We ran r2SCAN on O3 Rb1 Ta1 in Pm-3m (in the KTaO3 lattice) (remark: doubtful) and found that its hole conductivity effective mass (directional harmonic mean) is 1.417 m₀. When Co2 Ni1 Ti1 in I-4m2 is calculated with r2SCAN (remark: doubtful), the formation energy is -0.25 eV atom⁻¹. We ran r2SCAN on Al1 In7 Sb8 in Pmm2 (-3% strain applied along the [001] axis) (remark: doubtful: the cells may differ in a second way, such as a distortion that only some of them made, so their differences needn't come from the stated change) and found that its atomic volume is 27.6 Å³ per atom. Experimentally, Fe2O3 (α (hematite), R-3c) at ambient pressure has a saturation moment per atom of 0.002 μB (in a saturating field, along perpendicular to [111], weak ferromagnetic moment of canted antiferromagnet). When α-Fe2O3 in R-3c (pressure: 2.5 GPa) is calculated with HSE06 (remark: doubtful: the result may owe much to the strain of another method's geometry), the net spin moment is 0.40 μB per atom. When La3 Te4 in I-43d (+2% strain applied along the [110] axis) is calculated with PBEsol, the calculated electronic band gap is 0.00 eV. We ran HSE06 on Ba3Al2In4 in C2/m and found that its atomic volume is 32.4 Å³ per atom. When Ni3 Sn4 in C2/m (-3.6% strain applied along the [100] axis) is calculated with HSE06 (remark: doubtful: the average over energy may be far from the value at the Fermi level itself, and can even change the other way), the near-Fermi-level density of states (DOS, window half-width ≈ 0.2 eV) is 0.314 states/eV per atom. We ran PBEsol on KBrI6 in C2/m and found that its density is 3.975 g/cc, its average nearest-neighbour interatomic distance is 2.901 Å, its lattice parameter a is 9.023 Å, its lattice parameter b is 12.20 Å, its unit-cell parameter c is 7.573 Å and its ∠(a, c) of the conventional cell is 118.1 deg. When Al2 Fe1 Mn1 Ni2 Ti2 in P-4m2 is calculated with MACE-MPA-0 (machine-learned potential), the shear modulus (VRH average) is 79.12 GPa, the Hill-averaged Young's modulus is 201.5 GPa, the C11 is 267.1 GPa, the C12 is 68.88 GPa, the C13 is 109.5 GPa and the C33 is 223.0 GPa. When Ba5 Cd5 Zn1 in Amm2 is calculated with r²SCAN+SOC, the calculated electronic band gap is 0.00 eV. When Al2 O5 Ti1 in Pnnm ((010) biaxial strain, ε = +3%) is calculated with r2SCAN (remark: doubtful: two programs disagree under PBEsol), the ΔE vs. the undeformed cell is 17.50 meV per atom. We ran PBEsol on C2 Ta1 Ti3 Zn2 in P3m1 (remark: without LO-TO splitting) and found that its highest Γ-point phonon frequency is 688 1/cm. When Y3CuSe6 in P-1 (+1% uniaxial strain along [001]) is calculated with PBEsol+DMFT, the largest long-lived d-shell local moment in the paramagnetic state is 0.022 Bohr magnetons, the maximum instantaneous local moment of a d shell is 0.502 Bohr magnetons and the quasiparticle mass enhancement factor m*/mb is 1.005. When Al4 Bi1 P1 Sb2 in I-42m is calculated with MACE-MPA-0 (machine-learned potential), the lowest optical-branch frequency at the BZ center (negative for an imaginary mode) is 51.21 1/cm. When Re4 Ta1 Ti1 in F-43m is calculated with SOGGA, the near-Fermi-level density of states (DOS, window half-width ≈ 0.2 eV) is 1.243 states/eV per atom. When Au2 Ni1 Pd3 in P4/mmm (AFM stacking of FM (110) layers) is calculated with r2SCAN (remark: doubtful: it includes the strain energy of another functional's geometry), the ΔE relative to the ferromagnetic (FM) start is 92.22 meV per Ni atom. We ran rMS-RPBEl on Hf2 Se6 Ti1 in R-3 (remark: doubtful: it includes the strain energy of another functional's geometry) and found that its formation energy is -1.21 eV atom⁻¹. When Al7NP3As3 in R3m is calculated with SevenNet-0 (machine-learned potential), the formation energy is -0.52 eV atom⁻¹. When BaCo6As2 in P4/mmm (+0.8% biaxial strain in the (001) plane) is calculated with PBEsol (remark: doubtful), the ΔE vs. the undeformed cell is 0.470 meV per atom. We ran r2SCAN on Bi1 Zr5 in Cmmm and found that its near-Fermi-level density of states (DOS, window half-width ≈ 0.2 eV) is 1.042 states/eV per atom. We ran MACE-MPA-0 (machine-learned potential) on Au1 La4 Pd1 Sn8 in Cm and found that its lowest optical-branch frequency at the BZ center (negative for an imaginary mode) is 17.28 1/cm. We ran LDA on Ag1 Ru7 in Fm-3m (remark: doubtful) and found that its near-Fermi-level density of states (DOS, window half-width ≈ 0.2 eV) is 1.262 states/eV per atom. We ran HSEsol on O8 Ta3 in Pmma (-0.75% strain applied along the [010] axis) and found that its calculated electronic band gap is 0.00 eV. We ran r2SCAN on Zr3TiC2Sn2 in P3m1 (+1.2% uniaxial strain along [11-20]) and found that its atomic volume is 17.4 Å³ per atom. We ran HSE06 on As4 Cd1 Ga4 Se1 in R3m and found that its calculated electronic band gap is 1.19 eV. When Ag2 Cd1 Si1 Te4 in Aem2 is calculated with PET-OMat-S (machine-learned potential), the atomic volume is 32.8 Å³ per atom. We ran HSE06 on H1 O2 Sr1 V1 in P4/mmm and found that its formation energy is -2.31 eV atom⁻¹. When Mo2 Ta2 W3 in R-3m is calculated with SCAN, the near-Fermi-level density of states (DOS, window half-width ≈ 0.2 eV) is 0.396 states/eV per atom. When Ba9 C9 Se1 Te2 in P-62m is calculated with SCAN+rVV10, the CBM effective mass is 1.22 m₀. We ran PET-OMAD-S (machine-learned potential) on Ag2 Cd1 Se1 Si1 Te3 in Aem2 (Cm chemical order, 42% hetero-pairs) and found that its transverse sound velocity vt of the polycrystalline aggregate is 1.582 km s⁻¹ and its Debye temperature ΘD from the average sound velocity is 172.2 K. We ran PET-OMat-S (machine-learned potential) on Co8 Ta1 Ti1 W2 in P3m1 (remark: without LO-TO splitting) and found that its highest Γ-point phonon frequency is 381 1/cm. We ran LDA on Co1 Mo1 Ru3 Ti3 in P4mm ((100) biaxial strain, ε = +3%) and found that its net spin moment is 0.14 μB per atom.